seventh transition state in the aqueous cleavage of the Si-N bond of Si(NH2)2(OH)-NHSiH3 (a cluster model of silicon nitride) by water (helped by H2PO4⁻), 3 further explicit waters, etchant at 1 mol/L, associative path; at this point: H transfer | ωB97M-V/SMD//B3LYP-D4 | Si-N Wiberg bond order (bond to the leaving group) 0.54 | intrinsic atomic orbital charge on the central Si 1.76 e | intrinsic atomic orbital charge on the leaving N -1.08 e